Calculated properties

- YAl3N4 [#8], point defect Au_Al, alloy with ordered site occupancy, 2a crystallographic site with 4 adjacent nitrogen atoms, 1.96 Å away on average: r²SCAN distance between Au and its nearest neighbor N in the -2 charge state 2.11 Å, magnitude of the Au displacement from its lattice site for defect charge -2 0.63 Å